Calculated properties

1. delta-HAlO2 in Pnnm: DFT (PBEsol) crystallographic density Dx 3.593 g/cc, mean nearest-neighbor separation 1.387 angstrom, unit-cell edge length a 4.161 angstrom, lattice constant b 4.693 angstrom, c-axis length 2.840 angstrom, shortest Al–X distance (X any atom) 1.914 angstrom; vs observed: HAlO2 (phase not stated): density = 3.03 g/cm³
2. cubic Ni1 Pd1 in Pm-3m: DFT (PBE) crystallographic density Dx 10.29 g/cc, mean nearest-neighbor separation 2.586 angstrom, unit-cell edge length a 2.986 angstrom, shortest Pd–X distance (X any atom) 2.586 angstrom
3. AuCu3-type ScIn3 in Pm-3m: DFT (PBE) crystallographic density Dx 6.990 g/cc, mean nearest-neighbor separation 3.198 angstrom, unit-cell edge length a 4.523 angstrom, ⟨d⟩ from the In site to its 12 NNs 3.198 angstrom; vs observed: a = 4.477 Å (Cu3Au type)
4. orthorhombic Al1 As2 In2 Sb1 in Imm2: DFT (PBEsol) crystallographic density Dx 5.153 g/cc, mean nearest-neighbor separation 2.553 angstrom, unit-cell edge length a 4.331 angstrom, lattice constant b 12.87 angstrom, c-axis length 6.106 angstrom, ⟨d⟩ from the Al site to its 4 NNs 2.559 angstrom